Calculated properties

ωB97M-V//ωB97X-D3(BJ) predicts that gaseous YH2(NH2) (name: amidodihydridoyttrium) has a contribution of yttrium 5s atomic orbitals to the molecular orbital holding the excess electron in the relaxed anion of 32 %, a contribution of yttrium 4d atomic orbitals to the molecular orbital holding the excess electron in the relaxed anion of 22 %, a contribution of hydrogen 1s atomic orbitals to the molecular orbital holding the excess electron in the relaxed anion of 5 %, a proportion of the additional electron's orbital in the relaxed negative ion not described by the free atoms' occupied shells of 39 % and a root-mean-square orbital radius r_rms of the excess electron (relaxed anion) of 2.7 Å. ωB97M-V//ωB97X-D3(BJ) predicts that gaseous Y(vinyl)Cl2 (name: dichloro(vinyl)yttrium) has a contribution of yttrium 5s atomic orbitals to the molecular orbital holding the excess electron in the relaxed anion of 39 %, a contribution of yttrium 4d atomic orbitals to the molecular orbital holding the excess electron in the relaxed anion of 36 %, a proportion of the additional electron's orbital in the relaxed negative ion not described by the free atoms' occupied shells of 21 % and a root-mean-square orbital radius r_rms of the excess electron (relaxed anion) of 2.2 Å.